Calculated properties

MoOF4 adsorbed on Mo(110) precovered with 10.7 H per nm², 1.12 nm² cell / r2SCAN+rVV10//rev-vdW-DF2 (remark: the same calculation in rev-vdW-DF2 missed its lab check on clean surfaces) / adsorption energy (negative if bound): -3.48 eV
the bcc Mo(110) / one sheet of 2H-MoS2 / bcc Mo(110) junction, listed from the bottom up, matched at 6:5:6 surface cells, strained by up to 1.5%, each crystal's close-packed rows turned from the last one's by 19° then 19°, taking the sheet's zigzag rows / r2SCAN+rVV10 (remark: the same calculation in r2SCAN missed its lab check; an idealized interface) / work of adhesion (between the 2H-MoS2 and the upper Mo): 1.93 J/m²
monoclinic (P21/c) Hf0.5Zr0.5O2 with Gd on 12.5% of the cation sites, Ge on 6.25% of the cation sites and compensating vacancies on 3.12% of the O sites, stress-free, one quasi-random Hf13Zr13Gd4Ge2O62 cell / r2SCAN+rVV10 (remark: the cell is held, and may deform if free) / mean static permittivity (at fixed strain): 18.4 / lowest principal static permittivity (at fixed strain): 15.8 / middle principal static permittivity (at fixed strain): 18.9 / highest principal static permittivity (at fixed strain): 20.6
amorphous Ga-Zn oxide (Ga:Zn = 1:5), O atom (bonded to 1 Ga and 2 Zn; 2.93 Å from the defect) at an O vacancy holding one H (charge +1; as H on metal; the missing O was bonded to 1 Ga and 2 Zn; nearest metals Ga at 1.9 Å, Zn at 2.0 Å, Zn at 2.6 Å, Zn at 2.8 Å and Zn at 2.9 Å) / r²SCAN (remark: not checked against measurements; a learned potential made the glass; includes a lasting rearrangement of the glass; without the cell's charged background, about 0.2 eV higher per unit of positive charge; with the core hole its sign may differ) / initial-state O 1s binding-energy shift (relative to its element's mean in the defect-free film): -0.42 eV / initial-state O 1s binding-energy shift (relative to the same atom without the defect): 0.20 eV